compound, space group, case, functional, remark, result
LaCu2GaSn, P4/nmm, -, r2SCAN+SOC, -, formation energy per atom -0.51 eV atom⁻¹
La2Pt3Al4Sn, P-4m2, "Pb substituting for Sn, 1/4 substitution", r2SCAN+SOC, -, DOS near EF (about ±0.4 eV) 0.539 states/eV per atom
Ti3AuAl2, Cmmm, "(010) surface plane, film thickness 17.6 Å", r²SCAN, -, surface energy per unit area 1.93 J/m2
Fe4IrCoSi2, P-4m2, "neutral Co-on-Ir antisite, 32-site supercell", r²SCAN, doubtful: the result may have an error that comes from the set-up or the analysis, mean radial displacement of the defect's first coordination shell (positive outward) -0.040 Å
RbTlI2, R3m, "(11-20) surface plane, film thickness 7.4 Å", r²SCAN, -, ionization potential 5.20 eV
Sb4Te2Se, C2/m, -, HSE06+D3(BJ), -, calculated ε(lowest unoccupied) − ε(highest occupied) 0.000 eV
Sc2SbSe, Pnma, -, GGA-PBEsol, -, volume per atom 22.5 Å3/atom
NaAcTe2, -, "film with its surfaces parallel to the (11-20) planes, around 9 Å thick, {110} surface in the parent cubic setting", HSEsol, -, ionization potential 4.91 eV